Within r2SCAN, the (110) face of Sc3Zr in P4/mmm (9.0-Å-thick slab) is found to have a DOS near EF (about ±0.2 eV) of 1.818 states/eV per atom. Within HSE06, the (11-20) face of Bi2HfP2Ti3 in P3m1 (9.2-Å-thick slab) is found to have a theoretical band gap of 0.0 eV. Within BLYP, MgLa3Al in Cmcm is found to have a DOS near EF (about ±0.2 eV) of 1.027 states/eV per atom. Within PBEsol, the (100) face of K2Sn3Te5 in C2/m (13.6-Å-thick slab) is found to have an E_vac − E_VBM of 3.7 eV. Within LDA, Ta5W3 in Im-3m is found to have a DOS near EF (about ±0.4 eV) of 0.936 states/eV per atom. Within rVV10, a freestanding sheet of Br6Tl2Zr in R-3 (2-layer) is found to have an energy of cleavage of 0.3 J/m2. A lead substitutional on ruthenium (Pb_Ru) in CsCl-type ruthenium monosilicide (12.5% Pb-doped) was studied in HSE06, where its DOS near EF (about ±0.4 eV) equals 0.381 states/eV per atom. Within HSE06, MoP (molybdenum phosphide) in P-6m2 is found to have a DOS near EF (about ±0.4 eV) of 0.302 states/eV per atom. The (11-20) face of Pb2SeSnTe2 in P3m1 (11.1-Å-thick slab) was studied in PBEsol, where its γ_surf equals 0.4 J/m2. A bismuth substitutional on tin (Bi_Sn) in C3GeSi3Sn in Pm (1-in-4 replacement) was studied in r2SCAN, where its ΔE_sub equals 1.4 eV. Within rMS-RPBEl, a (111) surface slab of Mn3Sb (roughly 9 Å in thickness, outermost Mn sites occupied by Rh) is found to have a DOS near EF (about ±0.2 eV) of 0.714 states/eV per atom, an electron spin polarization in an energy window around EF of 27.68 % and a maximum site-projected spin moment of 2.488 μB. AgAl3Ni2 in P4/mmm was studied in LDA, where its theoretical band gap equals 0.0 eV. Within HSE06, a neutral Si-on-Mn antisite (next to 10 Mn and 2 Si) in Mn5Si in P-62m (36-atom cell, Mn-rich) (remark: doubtful: it includes the strain energy of another functional's geometry) is found to have a ΔEf of -12.4 eV. The (001) face of O4Sc4Se4Ti in C2/m (16.2-Å-thick slab) was studied in AM05, where its theoretical band gap equals 0.0 eV. Within r2SCAN, the (010) face of AgBaSbSe3 in P21/m (12.7-Å-thick slab) is found to have a theoretical band gap of 1.4 eV. Within LAK, neutral silicon on the platinum site (Si_Pt) in CoPtSi in F-43m (supercell of 24 atoms) is found to have a DOS near EF (about ±0.4 eV) of 0.358 states/eV per atom.